Simulation summary

compound & symmetry & system & theory & remark & result \\
\hline
Zn$_{2}$SnO$_{4}$ (P$_{4122}$) with 12.5% Mo substitution for Sn (1.5×10²¹ cm⁻³) & - & periodic dopants in the neutral charge state, lattice vectors of the r2SCAN-relaxed undoped host, spin-orbit effects omitted & LAK on r2SCAN geometries & not checked against measurements & energy shift on doping of the lowest component of the split valence band maximum in the majority-spin channel -0.130 eV; spectral weight w of the lowest-lying sublevel of the majority-spin valence-band edge 16 %; dopant-induced shift ΔE of the second-lowest sublevel of the majority-spin valence-band edge 0.010 eV; VBM spectral weight in the second lowest of its split levels (majority spin) 75 % \\
thermal ALD growth of NiSi on Ni,Si-terminated NiSi (010) (b < a < c) with Ni(CH$_{2}$CHCH$_{2}$)$_{2}$ as the first reactant and Si$_{2}$H$_{6}$ as the second & - & doses: 10 Pa for 2 s then 100 Pa for 10 s, with 5 s purges & a mean-field microkinetic model on RPBE//rev-vdW-DF2 (worse than guessing on published processes) & this model missed its lab check; growth from the precursor alone may be false; the precursor already loosens a ligand as it lands; the model has no sink for the precursor's carbon, so any that stays limits growth; saturation is unsure, as dense layers rebuild the surface & ALD window lower temperature limit, 50–400 °C scan 75 °C \\
magnesium monoxide (MgO) & - & Ti–Ga defect pair (Ti$_{Mg}$–Ga$_{Mg}$), charge 0, spin 1/2, about C2v symmetry, nucleus: O with 5 Mg at 2.01 to 2.16 Å and 1 Ga at 2.24 Å, 3.5 Å from the atom with the most spin, mean of 2 alike & HSE06 & this charge is never the stable one & ¹⁷O HFC principal value A$_{ii}$ (lowest in magnitude) 12.5 MHz; ¹⁷O A-tensor eigenvalue of intermediate magnitude 13.9 MHz; ¹⁷O HFC principal value A$_{ii}$ (greatest in magnitude) 17.9 MHz; core-polarization contribution to the ¹⁷O isotropic hyperfine coupling constant -0.68 MHz \\
Al-doped Ir(111)/bilayer graphene coincidence interface & - & one solute atom per 0.83 nm², matched at 13:16 surface cells, rotated by 13.9°, graphene strained by -0.5% and -0.5% & rev-vdW-DF2 & the same calculation in r2SCAN missed its lab check; an idealized interface, with no sites tried inside the graphene & change in ideal cleavage energy per impurity atom with the impurity staying on graphene (Rice–Wang, negative if weakening) 4.02 eV \\
amorphous In-Ga-Zn oxide (In:Ga:Zn = 2:3:1) & - & In atom (neighbours O at 2.04, 2.09, 2.17, 2.21 and 2.27 Å; nearest metal Ga at 3.09 Å), defect-free, quenched sample 6 & LAK ΔSCF on r2SCAN geometries & not checked against measurements; a learned potential made the glass & In 3d chemical shift in binding energy, referenced to the average of all In sites in the defect-free film 0.00 eV \\
a-InGaZnO$_{4}$ at a low density of 5.53 g/cm³ & - & Zn atom (bonded to 4 O; 3.77 Å from the defect) at interstitial H (charge +1; as a hydroxyl; nearest metals Ga at 2.3 Å, Zn at 2.4 Å, Zn at 2.5 Å, Zn at 2.5 Å and Ga at 2.9 Å) & LAK on r2SCAN geometries & such values missed their lab check; a learned potential made the glass; the sign means little, as η is near 1 & nuclear quadrupole coupling constant C_Q of ⁶⁷Zn -28.8 MHz \\
a-Al$_{2}$O$_{3}$/bixbyite In$_{2}$O$_{3}$(001) & - & O atom (bonded to 2 Al at 1.83 to 1.85 Å and 2 In at 2.26 to 2.34 Å; 4.0 Å from the defect's centre; at the interface) at an O vacancy with 2 N in place of 2 O beside it (charge +4; 0.9 Å into the amorphous Al2O3 from the interface) in a stack & PBEsol ΔSCF on HSE06 geometries & atoms' shifts narrowly missed their lab check; one small model of the interface; includes a wider rearrangement of the stack; atoms move off their sites & core-level O 1s binding-energy shift (relative to the mean line inside the bixbyite In2O3 without the defect) 1.31 eV; initial-state part of the O 1s shift (relative to the mean line inside the bixbyite In2O3 without the defect) 0.65 eV; final-state (screening) part of the O 1s shift (relative to the mean line inside the bixbyite In2O3 without the defect) 0.66 eV \\
bare RuAl(110) & - & ordered monolayer of the phosphonic acid C4H11O3P (R-PO(OH)2 → RPO3* + H2, R = butyl), 3.19 molecules per nm², 2 per cell & optB88-vdW on rev-vdW-DF2 geometries & this kind of calculation missed its lab check; r2SCAN+rVV10's magnetism here may be an artefact; such changes were mostly too negative; noisy by about 0.05 eV; the molecules pull a cation off the surface, and may etch it & ΔΦ -1.36 eV \\
homogeneous gas reaction in which ReCl$_{5}$ and SiH$_{2}$I$_{2}$ swap ligands to yield ReCl$_{4}$I and SiH$_{2}$ClI & - & - & PBE0-D3(BJ)//ωB97X-D3(BJ) (ωB97X-V for some structures) & not checked against measurements; strong spin-orbit coupling is left out & ΔH‡(298 K) relative to separated reactants on the triplet surface 41.0 kJ/mol \\
TiB2 & P6/mmm & Y migration by the vacancy mechanism, on Ti's site, paired with a vacancy of Ti & r²SCAN & - & Bader charge of Y in the lowest-energy configuration 1.50 e; magnetic moment of the yttrium atom in the minimum-energy configuration 0 μ_B; ground-state relaxation volume 8.4 Å³; shortest Y-B distance in the lowest-energy state 2.45 Å; shortest Y-Ti distance in the lowest-energy state 3.04 Å \\
zircon (ZrSiO$_{4}$) & - & N–N defect pair (N$_{O}$–N$_{O}$), ground-state configuration in each charge state & HSE06 & the pair may not be bound; not checked against measurements & V$_{rel}$ (q = -2, E$_{F}$ = VBM) 7.7 Å³; relaxation volume of the defect with charge -2, electron chemical potential at the CBM -1.1 Å³; strain derivative of the defect formation energy, dE_f/dε, for biaxial tension in the (001) plane, q = -2, E$_{F}$ at the VBM -102 meV/%; dE^f/dε under [100] uniaxial tension, charge state -2, E$_{F}$ = E$_{V}$ -49 meV/% \\
diffusion of the pair of substitutional Ge and a vacancy on Si sites along the (211) twin boundary in C11b WSi2 & - & - & GGA-PBEsol & not checked against measurements; may be too low, as the bulk's cell is small & segregation energy relative to the same defect in bulk WSi$_{2}$ (negative = favourable) -1.29 eV \\